DFT results

AgLaS₃Sr (#11) | r²SCAN+rVV10 | one-dimensional r.m.s. amplitude of vibration of silver atoms at 298 K 0.134 Å | one-dimensional r.m.s. amplitude of vibration of strontium atoms at 298 K 0.099 Å | one-dimensional r.m.s. amplitude of vibration of lanthanum atoms at 298 K 0.087 Å | one-dimensional r.m.s. amplitude of vibration of sulfur atoms at 298 K 0.096 Å
F₁₆Mn₇ (#148) | r²SCAN+U | one-dimensional r.m.s. amplitude of vibration of manganese atoms at 298 K 0.098 Å | one-dimensional r.m.s. amplitude of vibration of fluorine atoms at 298 K 0.129 Å